Q: What does WC give for Ni3In (Pm-3m) (+2.4% uniaxial strain along [001], other dimensions held)?
A: The total magnetic moment per atom is 0.2 μB/atom.

Q: What does rev-vdW-DF2 give for Ca3Mg3Ge2O2 (Fmm2)?
A: The near-Fermi-level density of states (DOS, window half-width ≈ 0.4 eV) is 0.110 states/eV per atom.

Task: estimate the HSE result for the Sr-Au-Ga compound Sr2Au3Ga (Pmm2).
Answer: formation energy per atom -0.7 eV atom⁻¹

Q: What does HSE give for CoI3 (R-3) (at 3 GPa)?
A: The calculated minimum direct band gap is 1.628 eV.

Q: What does MS-B86bl give for the Hf-Ga-Al compound Hf2GaAl (Fm-3m)?
A: The mean atomic volume is 19 Å³ per atom.

Q: What does HSE12s give for MgLaCu2 (Fm-3m) (+2.4% biaxial strain in the (111) plane)?
A: The mean atomic volume is 22 Å³ per atom.

Q: What does HSE give for Be3CdSeTe3 (R3m)?
A: The calculated bandgap is 1.7 eV.

Task: estimate the r²SCAN result for TaNb5N6 (tantalum niobium nitride) (P-6m2).
Answer: lattice parameter a 2.967 Å, cell length c 16.76 Å, density 9.484 g cm⁻³ and mean NN distance 2.207 Å

Q: What does r2SCAN+D3(BJ)-ATM give for LiYCl4 (lithium yttrium chloride) (C2/m) (uniaxial [010] strain of -1%)?
A: The calculated bandgap is 4.2 eV.

Task: estimate the r²SCAN result for Rb2MnGeS4 (I-42m) (remark: doubtful).
Answer: harmonic mean of the directional hole effective masses 5.603 mₑ

Task: estimate the LDA result for the Mg-Ag-Cu compound MgAgCu2 (I4/mmm).
Answer: near-Fermi-level density of states (DOS, window half-width ≈ 0.2 eV) 0.287 states/eV per atom and average vF 11.62 10⁵ m/s

Task: estimate the PET-OMat-S (machine-learned potential) result for MoTaNbC3 (molybdenum tantalum niobium carbide) (P-3m1) (remark: without LO-TO splitting).
Answer: maximum zone-center phonon frequency (no LO-TO splitting) 655 cm⁻¹

Q: What does HSE give for K2LaBiS4 (P2/m)?
A: The mean atomic volume is 28 Å³ per atom.

Q: What does r2SCAN+rVV10 give for SnSTe (C2/m) (+1.6% (100) biaxial strain)?
A: The near-Fermi-level density of states (DOS, window half-width ≈ 0.2 eV) is 0.150 states/eV per atom, the strain energy per atom is 4.538 meV/atom and the average in-plane stress (tensile positive) is 1.573 GPa.

Task: estimate the GGA-PBEsol result for the Sr-Ir-Au compound Sr4IrAu (P4/mmm) (remark: doubtful).
Answer: basal-plane resistivity due to electron-phonon scattering at 300 K 28.13 μΩ·cm, c-axis resistivity due to electron-phonon scattering at 300 K 35.03 μΩ·cm, electron-phonon coupling strength λ 0.068 and electron mean free path at 300 K 36.84 nm

Q: What does r²SCAN give for Rb2PdF3Br (Amm2)?
A: The θD^el is 177.1 K.

Task: estimate the GGA-PBEsol result for GaAlO3 (R-3).
Answer: mean atomic volume 9 Å³ per atom

Task: estimate the r²SCAN result for CsRbSe (F-43m) (on the lattice of CsRbTe).
Answer: mean NN distance 3.804 Å and mean distance d_avg of the 8 nearest atoms from the Se site 3.804 Å

Task: estimate the GGA-PBEsol result for Ga2Sb4N3As3 (Pmm2).
Answer: near-Fermi-level density of states (DOS, window half-width ≈ 0.4 eV) 0.253 states/eV per atom

Task: estimate the AM05 result for VWO2 (vanadium tungsten oxide) (R-3m).
Answer: mean atomic volume 10 Å³ per atom

Q: What does MACE-MPA-0 (machine-learned potential) give for Ba2LaTaO6 (barium lanthanum tantalum oxide) (R-3) ((10-10) biaxial strain, ε∥ = +2.4%, ε⊥ = 0) (remark: without LO-TO splitting)?
A: The maximum zone-center phonon frequency (no LO-TO splitting) is 701 cm⁻¹.

Q: What does optB88-vdW give for ScMoV4 (F-43m) (remark: doubtful: the average over energy may be far from the value at the Fermi level itself, and can even change the other way)?
A: The near-Fermi-level density of states (DOS, window half-width ≈ 0.2 eV) is 1.859 states/eV per atom.

Task: estimate the MACE-MPA-0 (machine-learned potential) result for the Ta-W compound Ta4W5 (P-3m1).
Answer: polycrystalline shear modulus in the Voigt-Reuss-Hill approximation 110.9 GPa, aggregate Young's modulus Y (VRH) 297.5 GPa, single-crystal elastic constant C11 452.3 GPa, single-crystal elastic constant C12 235.1 GPa, single-crystal elastic constant C13 247.2 GPa and single-crystal elastic constant C33 443.9 GPa

Task: estimate the evGW0@PBEsol result for Sr2NBr (R3m) (at the lattice parameters of Ca2NBr).
Answer: calculated minimum direct band gap 2.917 eV

Q: What does GGA-PBEsol give for the Y-Cu-Zn compound YCu2Zn3 (P6/mmm)?
A: The minimum optical phonon frequency ω_min at the Γ point (imaginary modes negative) is 81.95 cm⁻¹, the basal-plane resistivity due to electron-phonon scattering at 300 K is 16.14 μΩ·cm, the c-axis resistivity due to electron-phonon scattering at 300 K is 11.84 μΩ·cm, the electron-phonon coupling strength λ is 0.391 and the electron mean free path at 300 K is 7.920 nm.

Task: estimate the r²SCAN result for CaGe2O5 (P-1) (+1% biaxial strain in the (100) plane).
Answer: calculated bandgap 3.3 eV

Task: estimate the PBEsol+DMFT result for Mn2N (P63/mmc) (at 6 GPa).
Answer: calculated bandgap 0.0 eV

Task: estimate the r²SCAN result for MoPd2 (Immm).
Answer: density 11.55 g cm⁻³, mean NN distance 2.724 Å, lattice parameter a 2.737 Å, b lattice parameter 3.954 Å, cell length c 8.207 Å and mean distance d_avg of the 12 nearest atoms from the Mo site 2.755 Å

Q: What does MACE-MPA-0 (machine-learned potential) give for the La-Pd-Ga compound LaPdGa3 (I4mm)?
A: The formation energy per atom is -0.8 eV atom⁻¹.

Q: What does r²SCAN give for Ir4NbV3 (I4/mmm)?
A: The density is 14.79 g cm⁻³, the mean NN distance is 2.697 Å, the lattice parameter a is 5.544 Å, the cell length c is 7.412 Å and the mean distance d_avg of the 12 nearest atoms from the Ir site is 2.722 Å.

Task: estimate the LDA+U result for SrFeOsO6 (P312) (remark: doubtful).
Answer: total magnetic moment per atom 0.5 μB/atom

Task: estimate the G0W0+BSE result for MgCN2 (R-3m) (uniaxial [0001] strain of -1%).
Answer: lowest direct exciton binding energy 1.308 eV and n_BSE(589 nm) 1.828